First-principles data

Crystal & Method & Remark & per-path rate constant for interlayer hopping down the step at 25 °C [s⁻¹] & per-path rate constant for interlayer hopping down the step at 100 °C [s⁻¹] & per-path rate constant for interlayer hopping down the step at 250 °C [s⁻¹] & per-path rate constant for interlayer hopping down the step at 400 °C [s⁻¹] \\
\hline
single Ti adatom at an A step (with a square microfacet) of Zr(0001) & transition-state theory on PBEsol & the same calculation in r2SCAN+rVV10 missed its lab check on barriers; functionals disagree on its spin & 960000 & 1.5e+07 & 3.5e+08 & 2e+09 \\
single Bi adatom at an A step (with a square microfacet) of Ti(0001) & transition-state theory on r2SCAN+rVV10 with PBEsol's prefactor & this method missed its lab check on barriers & 2.1e-05 & 0.053 & 390 & 55000 \\
a single Mo adatom at a B step (with a triangular microfacet) of Mg(0001) & transition-state theory on RPBE with r2SCAN+rVV10's prefactor & the same calculation in r2SCAN+rVV10 missed its lab check on barriers; the adatom is metastable, as it's lower once it enters or rearranges the surface; functionals disagree on its spin & 100000 & 2.9e+06 & 1.3e+08 & 1.1e+09 \\
single tantalum adatom at the B-type step edge, with its triangular microfacet, on ruthenium (0001) & transition-state theory on PBEsol & the same calculation in r2SCAN+rVV10 missed its lab check on barriers; the prefactor is assumed, and may be tenfold off & 0.41 & 150 & 120000 & 5e+06 \\